We ran r2SCAN shifted to the HSE06 gap on Ga₂MgS₄ (space group I4̄, #82) and found that its refractive index at 589 nm (across c) is 2.30 and its refractive index at 589 nm (along c) is 2.31.

When AgBi2SbS5 (space group Cmc21) is calculated with r2SCAN+rVV10 shifted to the HSE06 gap, the refractive index at 589 nm (along a) is 4.66, the refractive index at 589 nm (along b) is 4.08 and the refractive index at 589 nm (along c) is 3.82.

When MgMnSe₂ (space group R3̄m, #166) is calculated with r2SCAN shifted to the HSE06 gap, the refractive index at 589 nm (across c) is 2.82 and the refractive index at 589 nm (along c) is 2.83.

When BaPr2CuO5 (space group P4/mbm) is calculated with r2SCAN shifted to the HSE06 gap, the refractive index at 589 nm (across c) is 2.14 and the refractive index at 589 nm (along c) is 2.17.

When F₆KNaRu (space group P3̄1c, #163) is calculated with r2SCAN shifted to the HSE06 gap, the refractive index at 589 nm (across c) is 1.50 and the refractive index at 589 nm (along c) is 1.48.

When NbO₈P₂Sr (space group C2/m, #12) is calculated with r2SCAN shifted to the HSE06 gap, the refractive index at 589 nm (at 24° from c) is 1.74, the refractive index at 589 nm (at 8° from b) is 1.77 and the refractive index at 589 nm (at 28° from a) is 1.81.

We ran r2SCAN+rVV10 shifted to the HSE06 gap on AcNa₃Np₂Te₆ (space group C2/m, #12) and found that its refractive index at 589 nm (perpendicular to the ab plane) is 2.70, its refractive index at 589 nm (along a) is 3.11 and its refractive index at 589 nm (along b) is 3.46.

We ran r2SCAN+rVV10 shifted to the HSE06 gap on AcCeLi₂Se₄ (space group P2/m, #10) and found that its refractive index at 589 nm (perpendicular to the bc plane) is 2.31, its refractive index at 589 nm (along b) is 2.39 and its refractive index at 589 nm (along c) is 2.39.

We ran r2SCAN shifted to the HSE06 gap on AlGd₃O₆ (space group Cmc2₁, #36) and found that its refractive index at 589 nm (along a) is 1.95, its refractive index at 589 nm (along b) is 1.93 and its refractive index at 589 nm (along c) is 1.95.

When C9H17NO2 (space group P-1) is calculated with r2SCAN+rVV10 shifted to the HSE06 gap, the refractive index at 589 nm (at 53° from b) is 1.60, the refractive index at 589 nm (at 40° from c) is 1.63 and the refractive index at 589 nm (at 47° from a) is 1.67.

When BrCaCl₂Rb (space group P4/mmm, #123) is calculated with r2SCAN+rVV10 shifted to the HSE06 gap, the refractive index at 589 nm (across c) is 1.67 and the refractive index at 589 nm (along c) is 1.68.

We ran r2SCAN+rVV10 shifted to the HSE06 gap on C₁₇H₁₃ClFNO₃ (space group P1̄, #2) and found that its refractive index at 589 nm (at 30° from a) is 1.62, its refractive index at 589 nm (at 39° from c) is 1.84 and its refractive index at 589 nm (at 9° from b) is 1.90.

We ran r2SCAN+U shifted to the HSE06 gap on Sr2FeF6 (space group P21/c) and found that its refractive index at 589 nm (at 22° from c) is 1.49, its refractive index at 589 nm (at 55° from a) is 1.51 and its refractive index at 589 nm (along b) is 1.51.

When Ca₄N₈PuTh₃ (space group R3̄m, #166) is calculated with r2SCAN shifted to the HSE06 gap, the refractive index at 589 nm (across c) is 2.99 and the refractive index at 589 nm (along c) is 2.68.

We ran r2SCAN+rVV10 shifted to the HSE06 gap on K₂NpS₆Tl₃ (space group C2/m, #12) and found that its refractive index at 589 nm (along b) is 3.08, its refractive index at 589 nm (at 8° from a) is 3.17 and its refractive index at 589 nm (nearly perpendicular to the ab plane) is 3.95.

We ran r2SCAN+rVV10 shifted to the HSE06 gap on C₁₄H₁₄Cl₂FeN₃O₃ (space group P1̄, #2) and found that its refractive index at 589 nm (at 45° from a) is 1.62, its refractive index at 589 nm (at 27° from b) is 1.87 and its refractive index at 589 nm (at 24° from c) is 1.92.